We ran PW6B95-D3(BJ)//ωB97X-D3(BJ) on the gas-phase reaction Hf(CH3O)(MeCp)2(CH3) + SiH3NHSiH3 → Hf(N(SiH3)2)(CH3O)(MeCp)2 + CH4 (second reactant: a molecular model of an imide bridge; surface modeled: silicon nitride) (remark: not checked against measurements) and found that its enthalpic barrier at 298 K from infinitely separated reactants along the singlet reaction path is 68.2 kJ/mol.
When monoclinic (P21/c) ZrO2 with Y on 6.25% of the cation sites, Gd on 6.25% of the cation sites and compensating vacancies on 3.12% of the O sites (stress-free, one quasi-random Zr28Y2Gd2O62 cell) is calculated with r2SCAN (remark: not checked against measurements), the pseudocubic lattice parameter, shortest axis is 5.199 Å, the intermediate pseudocubic lattice parameter is 5.247 Å and the max(apc, bpc, cpc) is 5.357 Å.
When CH₂CHCHCCH₂ adsorbed on the Mo(111) surface is calculated with detailed balance with unit sticking on optB88-vdW//rev-vdW-DF2 (remark: the same calculation in rev-vdW-DF2 missed its lab check on binding energies), the log10 k_des (s⁻¹) at 200 °C is -18.6, the log10 k_des (s⁻¹) at 300 °C is -12.0 and the log10 k_des (s⁻¹) at 400 °C is -7.4.
We ran r2SCAN on Ce on Zr's site in ZrO2 (P42/nmc) and found that its unpaired electron count at charge +2 is 0.0, its unpaired electron count at charge 0 is 0.0, its unpaired electron count at charge -1 is 1 and its on-site magnetic moment of Ce in the -1 charge state, integrated over the PAW sphere is 0.91 μB.
We ran r²SCAN-D4//ωB97X-D3(BJ) on the gas-phase ion-pair dissociation e⁻ + PbS₂ → PbS⁺ + S⁻ + e⁻ (remark: not checked against measurements) and found that its 0 K thermochemical limit for the reaction is 8.58 eV.
We ran RPBE + transition-state theory with r²SCAN vibrations on the Si adatom on Si-terminated fluorite NiSi2(311) (ideal cut, lowest-energy termination) (remark: the same calculation in r2SCAN missed its lab check on pure metals' adatoms; a lower path may exist; this ideal face wouldn't be stable in equilibrium) and found that its lg D_defect (D in cm²/s, 300 °C, along [0-11]) is -8.8.
We ran r²SCAN on r²SCAN+rVV10 geometries on one HCl molecule in fluorinated silicate glass (SiOF) containing 7 at.% F (Si₃₆F₈O₆₈ cell) (at one cell's lowest site, centred 3.05 Å from the nearest atom of the undisturbed glass, closest contact H to O 2.02 Å) (remark: not checked against measurements; the glass is a bond-switching model) and found that its solution energy (relative to the free gas, negative if bound) is -0.16 eV.
When the gas-phase silylation reaction MoBr₄ + Si₂H₆ → Mo(SiH₃)Br₃ + SiH₃Br is calculated with CCSD(T)//ωB97X-D3(BJ) (remark: not checked against measurements), the ΔH of reaction at 298 K is 0.5 kJ/mol.
When La on Nb's site in Nb (Im-3m) is calculated with PBEsol + defect scattering theory, the residual resistivity per atomic percent in the dilute limit is 4.33 μΩ cm per at.%.
We ran HSE06 on r²SCAN geometries on a Zn atom (bonded to 3 O and 1 H; to 4 O without the defect; 1.99 Å from the defect) at an O vacancy holding one H (charge +1; as H on metal; the missing O was bonded to 1 In and 3 Zn; nearest metals Zn at 1.8 Å, Zn at 2.0 Å, In at 2.2 Å, Zn at 2.6 Å and Ga at 3.3 Å) in amorphous-phase InGaZnO₄ (remark: such values missed their lab check; a learned potential made the glass) and found that its ⁶⁷Zn quadrupole coupling constant (C_Q) is 36.3 MHz.
When one excess H2O in molecular or dissociated (2 OH) form in a-InGaZnO (In/Ga/Zn = 2/3/1) (at a site beside a void where it rests at charge 0 as two hydroxyls, with O bonded to Ga at 1.92 Å, In at 2.26 Å, and O bonded to Ga at 1.85 Å, In at 2.28 Å, Fermi level at the conduction band minimum, against water vapour) is calculated with HISS (remark: a learned potential made the glass; not checked against measurements, and a related check on crystals missed; without dispersion; one site in one model), the formation energy of the defect in the 0 charge state is -0.97 eV.
When the etch step (*Si)3Si• + NF3(g) → (*Si)3SiF + NF2(g) (the dangling bond taking F from NF3) on H/Si(111) at a coverage of one H on every top-layer Si atom (1.15 nm² cell) is calculated with rev-vdW-DF2//r²SCAN+rVV10 (remark: not checked against measurements), the reactant adsorption energy (negative if bound) is -0.15 eV, the ΔE_rxn with reactants and products at infinite separation is -3.03 eV, the ΔE (separated reactants → adsorbed products) is -3.15 eV and the desorption energy E_des of the volatile product is 0.12 eV.
When the gas-phase dissociative ionization e⁻ + Hf(NH2)(NMe2) → Hf(NH2)⁺ + NMe2 + 2 e⁻ is calculated with B2GP-PLYP-D3(BJ)//ωB97X-D3(BJ) (remark: not checked against measurements), the 0 K thermochemical limit for the reaction is 10.34 eV.
When a surface Hf atom (bonded to 6 O, and to Cl of the adsorbate; 1.6 Å below the adsorbate-free surface's top heavy atom; one of 2 alike) beside intact adsorbed TaCl5 on HfO₂(-111) (monoclinic, hydroxylated, 2.3 terminal OH nm⁻² + 2.3 bridging OH nm⁻²) (coverage 0.76 per nm²) is calculated with r²SCAN ΔSCF on r²SCAN+rVV10 geometries (remark: its lab check passed, but had no case like this; a bond of the surface opens; less sure for a transition metal in a compound), the Hf 4f7/2 binding energy shift relative to the substrate peak is 0.21 eV, the initial-state contribution to the substrate-referenced hafnium 4f7/2 binding-energy shift is 0.22 eV and the Hf 4f7/2 core-level shift from the substrate line (final-state part only) is -0.01 eV.
When interstitial H in amorphous In-Ga-Zn oxide (In:Ga:Zn = 2:1:1) (charge -1, with H bonded to Zn at 1.61 Å, In at 2.09 Å, and 2.46 Å from the nearest O) is calculated with r2SCAN (remark: a learned potential made the glass; this method's wavenumbers just missed their lab check), the largest harmonic wavenumber of the hydrogen vibrations is 1606 cm^-1 and the q_Bader(H) is -0.44 e.
We ran B2GP-PLYP-D3(BJ)//ωB97X-D3(BJ) on the splitting of a free TaCl₂I molecule into neutral TaCl₂ and I fragments (remark: not checked against measurements; a ground state's spin is unsure) and found that its BDE at 0 K is 3.43 eV.
When the gas-phase ion-pair formation e⁻ + BH(OMe)2 → B(OMe)2⁺ + H⁻ + e⁻ is calculated with B2GP-PLYP-D3(BJ)//ωB97X-D3(BJ) (remark: not checked against measurements), the 0 K thermochemical limit for the reaction is 9.90 eV.
We ran HSE06 on r²SCAN geometries on an O atom (bonded to 2 In and 2 Ga; 3.18 Å from the defect) at interstitial H (charge -1; as a hydroxyl; nearest metals Zn at 2.4 Å, Ga at 2.5 Å, Ga at 2.6 Å, In at 2.8 Å and Ga at 2.8 Å) in amorphous In-Ga-Zn-O (In:Ga:Zn = 2:1:2) (remark: such values missed their lab check; a learned potential made the glass; the structure isn't a minimum in HSE06; it may ionize in a larger cell; metals trap two of the electrons, and in HSE06 such forms are almost never as stable as charge +1; includes a lasting rearrangement of the glass) and found that its nuclear quadrupole coupling constant C_Q of ¹⁷O is -2.38 MHz.
When silicon-doped P6₃mc ZnO with 2.08% substitution on the zinc sublattice (8.8×10²⁰ dopant atoms/cm³) (periodic array of neutral dopants, at the undoped r2SCAN lattice, no spin-orbit coupling) is calculated with r2SCAN (remark: not checked against measurements), the height of the Fermi level above the conduction band bottom for rigid-band doping of the pure crystal to the same free-electron density is 1.471 eV and the D(EF) for rigid bands of the pure host at matched electron density is 2.6e+21 per eV per cm³.
When the (111) surface of NaCl (Fm-3m) (16.2 Å slab, relaxed in the 1×1 cell, cut between atomic planes 1.62 Å apart, with Na outermost on one side and Cl on the other, on the side cut with Cl outermost, for the outermost Cl atom) is calculated with r2SCAN (remark: may depend on the slab's thickness), the atomic displacement along the outward surface normal from the bulk-truncated position is 0.06 Å, the displacement parallel to the surface from the ideal bulk site is 0.00 Å, the q_Bader is -0.54 e, the closest Cl-Na contact is 2.69 Å and the magnetic moment on the atom is 0.19 μB.
We ran r²SCAN+rVV10//rev-vdW-DF2 on the step in which adsorbed CH₃NC and adsorbed O react to give adsorbed CH₂NC and adsorbed OH on Ru(0001) (remark: the same calculation in rev-vdW-DF2 missed its lab check) and found that its activation energy Ea (reference: reactants adsorbed separately) is 1.40 eV.
When the gas-phase dissociation Si2Cl6 → Si(SiCl3)Cl2 + Cl is calculated with B2GP-PLYP-D3(BJ)//ωB97X-D3(BJ) (remark: not checked against measurements), the BDE at 0 K is 4.53 eV.
We ran r²SCAN + SOC + Boltzmann transport with a constant mean free path on Nb4CoP (P4/mcc) (r2SCAN structure) (remark: not checked against measurements) and found that its relative resistivity change in a transverse magnetic field (orbital effect, averaged over three axes, B times mean free path of 100 T nm) is 3.9 %, its relative resistivity change in a transverse magnetic field (orbital effect, averaged over three axes, B times mean free path of 1000 T nm) is 100 %, its longitudinal orbital magnetoresistance Δρ/ρ at Bℓ = 100 T nm, averaged over three axes is 1.6 % and its longitudinal orbital magnetoresistance Δρ/ρ at Bℓ = 1000 T nm, averaged over three axes is 22 %.
When a S_{C} center in 4H-CSi (P6₃mc) (4H polytype, hexagonal (h) C site, charge +2, no free-carrier scattering, 1e20 defects/cm³) is calculated with PBEsol (partly with r²SCAN force constants) + T-matrix and Boltzmann transport (remark: the same calculation in r2SCAN missed its lab check on dopants that give free carriers; the defect's scattering is probably a little low), the in-plane (⊥ c) lattice thermal conductivity at 300 K is 282 W m-1 K-1 and the κL ∥ c at 300 K is 250 W m-1 K-1.
We ran r2SCAN on hexagonal BLiPt₃ (P-62m) (r2SCAN structure) and found that its G/A (ballistic) across (0001) is 0.919 ×10¹⁵ S/m², its G/A (ballistic) across (10-10) is 0.349 ×10¹⁵ S/m², its G/A (ballistic) across (11-20) is 0.339 ×10¹⁵ S/m² and its G/A (ballistic) across (10-11) is 0.870 ×10¹⁵ S/m².
When polar Pca2₁ HfO₂ containing Al on 6.25% of cation sites together with compensating O-site vacancies on 1.56% of O sites ((001) film at -3% biaxial strain, one quasi-random Hf30Al2O63 cell, uniform polarization reversal through the tetragonal structure) is calculated with r²SCAN+rVV10 (remark: not checked against measurements), the ΔEsw (switching barrier) is 89.3 meV per formula unit, the reaction energy of polarization switching, E_final − E_initial, without dopant rearrangement is 40.0 meV per formula unit and the Ps along c (ΔP/2) is 54.7 μC cm⁻².
When a C atom (in C4H10AlO; bonded to 3 H and Al) of the adsorbed product of the step N-H* + AlMe2(OiPr) → N-AlMe(OiPr)* + CH4 on β-Si3N4(0001) with 6.0 NH2 and 6.0 NH per nm² (coverage 0.67 per nm²) is calculated with PBEsol ΔSCF on r²SCAN+rVV10 geometries (remark: not checked against measurements; the product may have lower forms), the C 1s CLS (reference: C bonded to 3 H and Al in AlMe2(OiPr) gas) is -2.14 eV.
We ran r2SCAN on Au on Ga's site in β-Ga2O3 (C2/m) (charge +2, on the Ga site with 6 O at 1.94 to 2.07 Å) (remark: such values missed their lab check) and found that its O 1s BE shift vs. the defect-free crystal in the initial-state approximation (single atom 2.0 Å from the defect centre, 3rd highest in value of 3 environments at this distance) is 1.79 eV, its initial-state O 1s core-level binding-energy shift relative to the perfect crystal, averaged over 3 atoms 2.0 Å from the defect center (2nd highest value among 3 site types at that distance) is 2.01 eV, its mean initial-state O 1s core-level shift (ΔBE) from the perfect lattice for 2 atoms in the shell 2.0 Å from the defect center, highest in value of the shell's 3 environments is 2.06 eV and its initial-state O 1s core-level shift ΔEB with respect to the perfect crystal for the atom at 3.4 Å from the defect centre is 0.79 eV.
We ran HSE06 on interstitial Ar in ferroelectric LiTaO3 (R3c) (remark: the guest may have taken a host atom's site) and found that its nearest-neighbor Ar-Li distance (charge state +4) is 2.19 Å, its nearest-neighbor Ar-Li distance (charge state +3) is 2.20 Å, its nearest-neighbor Ar-Li distance (charge state +2) is 2.20 Å and its nearest-neighbor Ar-O distance (charge state 0) is 2.40 Å.
When the aqueous cleavage of the Si-H bond of SiF3-H by HF2⁻ (3 further explicit waters, etchant at 1 mol/L, associative path) is calculated with DLPNO-CCSD(T)/CBS//B3LYP-D4 plus ωB97M-V/SMD solvation (remark: this method missed its lab check), the ΔG of the reactant complex vs. separated reactants (25 °C) is 32.0 kJ/mol, the ΔG for forming the first intermediate, an adduct, from the separate reactants at 25 °C is -18.1 kJ/mol, the free energy of the second transition state (Si-F bond formation with 2 hydrogen transfers) with respect to the isolated reactants at 25 °C is 6.4 kJ/mol, the relative free energy at 25 °C of the adduct formed as the second intermediate, with the sum of the isolated reactants set to zero is -2.0 kJ/mol, the Gibbs energy of the third transition state relative to the separated reactants (Si-H breaks and H transfer, 25 °C) is 9.6 kJ/mol and the Gibbs free energy change from the separated reactants to the product complex at 25 °C is -137.2 kJ/mol.
When the formation of RuH(CH₃)(CO)₃ from Ru(CO)₃ and CH₄ by gas-phase oxidative addition is calculated with PW6B95-D3(BJ)//ωB97X-D3(BJ) (remark: the same calculation in ωB97M-V missed its lab check on activation energies; part of the path wasn't followed, so the barrier may be higher), the enthalpy barrier at 298 K for the singlet channel relative to the free reactants is 3.2 kJ/mol.
We ran transition-state theory on r²SCAN+rVV10 on the reaction Si-H + NH3 → Si-NH2 + H2 of one molecule with one Si-H bond in hydrogenated amorphous silicon nitride (SiN:H) with 20% H (modelled as Si44N62H26) (at one 1.46 Å bond picked as typical, with the attacked Si bonded to 1 H and 3 N, and the leaving H to 1 Si) (remark: not checked against measurements; the glass is a bond-switching model; no tunnelling or back reaction) and found that its log₁₀(k0/s⁻¹) at 900 °C, with the zero-point term absorbed into the prefactor k0 is 12.0.